Computed values

- Al4Ca2Se3S5 (space group #1): hybrid DFT (HSE06) calculated band gap 4.47 eV
- Ba3SiSe2S2O (space group #8): DD-r2SCANH calculated band gap 4.44 eV
- Sr2OI2 (space group #72), +2% (100) biaxial strain: DFT (LDA) calculated band gap 2.96 eV
- Hg2Zn4TeSSe4 (space group C2): DD-r2SCANH calculated band gap 1.44 eV